Simulation summary

We ran BEEF-vdW on rev-vdW-DF2 geometries on an ordered monolayer of the amine C8H19N (R-NH2 → RNH2*, R = octyl) on bare α-Al₂O₃(0001) slab (3.41 molecules per nm², 2 per cell) (remark: this kind of calculation missed its lab check; such changes were mostly too negative) and found that its surface-dipole contribution to the work function change on coating (vacuum-level step, no band bending) is -2.43 eV.
We ran rev-vdW-DF2 on an ordered monolayer of the phosphonic acid C4H11O3P (R-PO(OH)2 → RPO3H* + ½ H2, R = butyl) on bare Cu(111) (4.55 molecules per nm², 1 per cell) (remark: this kind of calculation missed its lab check; such changes were mostly too negative) and found that its WF shift vs. uncoated substrate is -1.16 eV.
We ran r²SCAN+rVV10 on rev-vdW-DF2 geometries on an ordered monolayer of the phosphonic acid C11H25O3P (R-PO(OH)2 → RPO3H* + H*, R = undecyl, H* on a surface anion) on bare (1̄11) surface of the monoclinic polymorph of HfO₂ (2.29 molecules per nm², 1 per cell) (remark: this kind of calculation missed its lab check; such changes were mostly too negative; protons moved, so the layer isn't quite the equation's product) and found that its surface-dipole contribution to the work function change on coating (vacuum-level step, no band bending) is -1.32 eV.
When an ordered monolayer of the phosphonic acid C4H11O3P (R-PO(OH)2 → RPO3* + H2, R = butyl) on bare W(110) substrate (4.72 molecules per nm², 1 per cell) is calculated with r²SCAN+rVV10 on rev-vdW-DF2 geometries (remark: this kind of calculation missed its lab check; such changes were mostly too negative), the WF shift vs. uncoated substrate is -1.76 eV.
We ran rev-vdW-DF2 on an ordered monolayer of the phosphonic acid C6H7O3P (R-PO(OH)2 → RPO3* + H2, R = phenyl) on bare Mo(110) substrate (4.77 molecules per nm², 2 per cell) (remark: this kind of calculation missed its lab check; such changes were mostly too negative) and found that its WF shift vs. uncoated substrate is -2.14 eV.
When an ordered monolayer of the phosphonic acid C8H19O3P (R-PO(OH)2 → RPO3H* + ½ H2, R = octyl) on bare Ru(0001) (3.17 molecules per nm², 1 per cell) is calculated with BEEF-vdW on rev-vdW-DF2 geometries (remark: this kind of calculation missed its lab check; such changes were mostly too negative), the WF shift vs. uncoated substrate is -1.91 eV.
We ran rev-vdW-DF2 on an ordered monolayer of the thiol C11H24OS (R-SH → RS* + H*, R = 11-hydroxyundecyl, H* on a surface anion) on bare monoclinic WO3(001) (1.84 molecules per nm², 1 per cell) (remark: this kind of calculation missed its lab check; such changes were mostly too negative; protons moved, so the layer isn't quite the equation's product) and found that its surface-dipole contribution to the work function change on coating (vacuum-level step, no band bending) is -1.59 eV.